Simulation summary

PBEsol predicts that Hf3Zr2TaN6 (P3m1) has a formation enthalpy of -1.75 eV atom⁻¹. LDA predicts that V4C2PS (11-20) (No. 187) (4.6 Å thick film) (remark: doubtful: it includes the strain energy of another functional's geometry) has a surface energy γ of 2.69 J/m². HSE06 predicts that YRhAu2 (I-4m2) has a computed E_gap of 0.00 eV. r2SCAN predicts that IrNi5 (No. 8) has a compression modulus of 233 GPa.